Calculated properties

DFT-PBEsol run on Ni-vacancy hopping along the (101) twin boundary in MnP-type NiSi (remark: not checked against measurements) finished: segregation energy referenced to the identical defect in bulk NiSi (negative values favor segregation) = 0.01 eV